Simulation summary

[r2SCAN+rVV10] dried amorphous SiO₂ surface exposing strained silicon atoms and bearing 1.4 free OH groups per square nanometer, band of the bend of OH bonded to Si (one mode per cell) at the reacting site before the step O-H* + HfCl4 → O-HfCl3* + HCl, A_cell = 1.5 nm² (remark: one small patch, and a learned potential made the glass): share of the named motion in the band = 70 %